{"compound": "hydroxylated m-HfO2(001) at a bridging OH coverage of 7.6 nm⁻²", "system": "C atom (in C9H24HfN3; bonded to 2 H, N and C; one of 3 alike) of the adsorbed product of the step O-H* + Hf(NEtMe)4 → O-Hf(NEtMe)3* + HNEtMe, surface coverage 0.95 nm⁻²", "method": "PBEsol ΔSCF on r²SCAN+rVV10 geometries", "remark": "not checked against measurements; the product may have lower forms", "C 1s BE shift from C with 2 H, N and C as bonded neighbors in TEMAH vapor [eV]": -0.48}
{"compound": "SiO2(101) (α-cristobalite, single SiOH: 4.9 nm⁻²)", "system": "C atom (in C6H14O3V; bonded to H, O and 2 C; one of 2 alike) of the adsorbed product of the step O-H* + VO(OiPr)3 → O-VO(OiPr)2* + iPrOH, surface coverage 0.61 nm⁻²", "method": "HSE06 ΔSCF on r²SCAN+rVV10 geometries", "remark": "not checked against measurements; the product may have lower forms", "core-level C 1s binding-energy shift (relative to C bonded to H, O and 2 C in gaseous VO(OiPr)3) [eV]": 0.23}
{"compound": "O-precovered Ru(0001) (0.25 ML, hcp sites, 2×2)", "system": "C atom (in CH3; bonded to 3 H, and to Ru of the surface) of reacted HfCp2Me2 (split into C11H13Hf (on O) and CH3 (on Ru)), surface coverage 0.99 nm⁻²", "method": "RPBE ΔSCF on r²SCAN+rVV10 geometries", "remark": "not checked against measurements; other products may be lower", "core-level C 1s binding-energy shift (relative to C bonded to 3 H and Hf in gaseous HfCp2Me2, after adding the adsorbate-free surface's work function) [eV]": -0.71}
{"compound": "hydroxylated α-Al2O3(0001), with 15.3 bridging OH per nm²", "system": "C atom (bonded to 2 F, and to O of the surface) of intact adsorbed CF2, coverage 0.73 per nm²", "method": "r²SCAN ΔSCF on r²SCAN+rVV10 geometries", "remark": "not checked against measurements", "C 1s binding energy shift relative to C bonded to 2 F in gas-phase CF2 [eV]": -5.10, "C 1s binding-energy shift excluding final-state relaxation, relative to C coordinated to 2 F in gaseous CF2 [eV]": -2.45, "final-state component ΔE_final of the C 1s shift from C bonded to 2 F in CF2 gas [eV]": -2.65}
{"compound": "O-covered Ir(111) (0.25 ML, fcc sites, 2×2)", "system": "C atom (bonded to H, 2 C and Pt; one of 3 alike) of intact adsorbed Pt(MeCp)Me3, surface coverage 0.98 nm⁻²", "method": "PBEsol ΔSCF on r²SCAN+rVV10 geometries", "remark": "not checked against measurements", "core-level C 1s binding-energy shift (relative to C bonded to H, 2 C and Pt in gaseous Pt(MeCp)Me3, 1.42, 1.43 and 2.33 Å from its heavy neighbours, after adding the adsorbate-free surface's work function) [eV]": 0.13}
{"compound": "bare RuAl(110) surface", "system": "C atom (in CH3Si; bonded to 3 H and Si) of reacted SiMeCl3 (split into CH3Si (on Al and Ru) and 3 × Cl (on Al and Ru)), surface coverage 1.00 nm⁻²", "method": "PBEsol ΔSCF on r²SCAN+rVV10 geometries", "remark": "not checked against measurements; other products may be lower", "core-level C 1s binding-energy shift (relative to C bonded to 3 H and Si in gaseous SiMeCl3, after adding the adsorbate-free surface's work function) [eV]": -1.77}
{"compound": "Mo(110)-(2×1) with 0.5 ML of O in threefold hollow sites", "system": "C atom (bonded to 2 H and 2 C; C-C 1.51 to 1.52 Å) of intact adsorbed BuSH, surface coverage 0.89 nm⁻²", "method": "PBEsol ΔSCF on r²SCAN+rVV10 geometries", "remark": "not checked against measurements; at best metastable, as a reacted form is lower", "core-level C 1s binding-energy shift (relative to C bonded to 2 H and 2 C in gaseous BuSH, 1.52 and 1.53 Å from its heavy neighbours, after adding the adsorbate-free surface's work function) [eV]": -0.85}
{"compound": "bare CoSi2(111), ending in a Si-Co-Si trilayer", "system": "C atom (in CH3Cl2Si; bonded to 3 H and Si) of reacted SiMeCl3 (split into CH3Cl2Si (on Co and Si) and Cl (on Co and Si)), coverage 0.91 per nm²", "method": "RPBE ΔSCF on r²SCAN+rVV10 geometries", "remark": "not checked against measurements; other products may be lower", "core-level C 1s binding-energy shift (relative to C bonded to 3 H and Si in gaseous SiMeCl3, after adding the adsorbate-free surface's work function) [eV]": -1.90}
{"compound": "clean Rh(111) surface", "system": "C atom (in CO; bonded to O, and to 3 Rh of the surface; one of 2 alike) of reacted Mo(CO)6 (split into C4MoO4 (on Rh) and 2 × CO (on Rh)), surface coverage 1.01 nm⁻²", "method": "PBEsol ΔSCF on r²SCAN+rVV10 geometries", "remark": "not checked against measurements; other products may be lower", "C 1s core-level shift (work function of the adsorbate-free surface added) with respect to C bound to O and Mo in gaseous molybdenum hexacarbonyl [eV]": -2.72}
{"compound": "Si(100)-(2×1) with the dangling bond of every dimer atom saturated by one F", "system": "C atom (bonded to 3 H and N; one of 2 alike) of intact adsorbed HNMe2, surface coverage 0.85 nm⁻²", "method": "HSE06 ΔSCF on r²SCAN+rVV10 geometries", "remark": "not checked against measurements", "core-level C 1s binding-energy shift (relative to C bonded to 3 H and N in gaseous HNMe2) [eV]": 0.44}
{"compound": "non-crystalline Si3N4 functionalized with NH2 at 4.3 groups/nm² and NH at 4.3 groups/nm²", "system": "C atom (in C7H6O; bonded to H, O and C, and to N of the surface) of reacted benzaldehyde (inserted into a surface Si-N bond), surface coverage 0.86 nm⁻²", "method": "r²SCAN ΔSCF on r²SCAN+rVV10 geometries", "remark": "not checked against measurements; one small patch, and a learned potential made the glass; the surface is metastable, as it has a lower form; other products may be lower", "core-level C 1s binding-energy shift (relative to C bonded to H, O and C in gaseous benzaldehyde) [eV]": -1.11, "initial-state part of the C 1s shift (relative to C bonded to H, O and C in gaseous benzaldehyde) [eV]": 0.33, "final-state (screening) part of the C 1s shift (relative to C bonded to H, O and C in gaseous benzaldehyde) [eV]": -1.44}
{"compound": "bare TiN(100) surface", "system": "C atom (in C5H2F5O2; bonded to 2 C and O; one of 2 alike) of reacted hexafluoroacetylacetone (enol) (split into C5H2F5O2 (on Ti) and F (on Ti)), surface coverage 0.86 nm⁻²", "method": "PBEsol ΔSCF on r²SCAN+rVV10 geometries", "remark": "not checked against measurements; other products may be lower", "core-level C 1s binding-energy shift (relative to C bonded to O and 2 C in gaseous Hhfac, 1.31, 1.36 and 1.52 Å from its heavy neighbours, after adding the adsorbate-free surface's work function) [eV]": -4.39}
{"compound": "(111) facet of Y2O3 in the bixbyite structure, hydroxylated to 3.1 bridging OH per nm²", "system": "C atom (in C6H6N; bonded to H and 2 C, and to Y of the surface; one of 2 alike) of the adsorbed product of the step OH* + aniline → NHPh* + H2O, surface coverage 0.52 nm⁻²", "method": "r²SCAN ΔSCF on r²SCAN+rVV10 geometries", "remark": "not checked against measurements; the product may have lower forms", "core-level C 1s binding-energy shift (relative to C bonded to H and 2 C in gaseous aniline, 1.39 and 1.40 Å from its heavy neighbours) [eV]": -1.53, "initial-state part of the C 1s shift (relative to C bonded to H and 2 C in gaseous aniline, 1.39 and 1.40 Å from its heavy neighbours) [eV]": -0.26, "final-state (screening) part of the C 1s shift (relative to C bonded to H and 2 C in gaseous aniline, 1.39 and 1.40 Å from its heavy neighbours) [eV]": -1.27}
{"compound": "clean C54-TiSi2(001) slab", "system": "C atom (in C4H10N; bonded to 3 H and C, and to Ti of the surface) of reacted Ta(NtBu)(NEt2)3 (split into C12H29N3Ta (on Si and Ti) and C4H10N (on Si and Ti)), surface coverage 0.64 nm⁻²", "method": "RPBE ΔSCF on r²SCAN+rVV10 geometries", "remark": "not checked against measurements; the thin slab distorts; the surface is metastable, as it has a lower form; other products may be lower", "core-level C 1s binding-energy shift (relative to C bonded to 3 H and C in gaseous Ta(NtBu)(NEt2)3, 1.53 Å from its heavy neighbour, after adding the adsorbate-free surface's work function) [eV]": -1.26}
{"compound": "hydroxylated m-ZrO2(-111) at a bridging OH coverage of 4.5 nm⁻²", "system": "C atom (in C6H17N2OZr; bonded to 3 H and N; one of 2 alike) of the adsorbed product of the step O-Zr(NEtMe)3* + H2O → O-Zr(NEtMe)2(OH)* + HNEtMe (earlier: Zr(NEtMe)4 binds at O-H and loses NEtMe as HNEtMe), surface coverage 0.75 nm⁻²", "method": "HSE06 ΔSCF on r²SCAN+rVV10 geometries", "remark": "not checked against measurements; the product may have lower forms", "C 1s core-level shift (CLS) referenced to C bonded to 3 H and N in a free Zr(NMeEt)4 molecule [eV]": -0.54}
{"compound": "hydroxyl-covered wurtzite-type ZnO(0001) bearing 5.6 bridge-bonded OH groups per square nanometer", "system": "C atom (in C2H5Zn; bonded to 3 H and C) of the adsorbed product of the step O-H* + ZnEt2 → O-ZnEt* + C2H6, surface coverage 0.92 nm⁻²", "method": "HSE06 ΔSCF on r²SCAN+rVV10 geometries", "remark": "not checked against measurements; the slab has an unscreened polarization field; the product may have lower forms", "core-level C 1s binding-energy shift (relative to C bonded to 3 H and C in gaseous ZnEt2) [eV]": -2.10}